At the r2SCAN+rVV10 level, an Al atom occupying a Mo lattice site in α-molybdic anhydride (Pnma) (remark: this charge state isn't settled) shows a nearest-neighbor Al-O distance (charge state +1) of 1.78 Å, a displacement of Al from the lattice site in charge state +1 of 0.64 Å, a nearest-neighbor Al-O distance (charge state 0) of 1.81 Å, a displacement of Al from the lattice site in charge state 0 of 0.62 Å, a nearest-neighbor Al-O distance (charge state -1) of 1.79 Å and a displacement of Al from the lattice site in charge state -1 of 0.47 Å. According to DD-RSH-CAM, an interstitial Al atom in bixbyite lanthanum sesquioxide (remark: this charge state isn't settled) has a nearest-neighbor Al-O distance (charge state +3) of 1.75 Å and a nearest-neighbor Al-O distance (charge state +1) of 1.79 Å.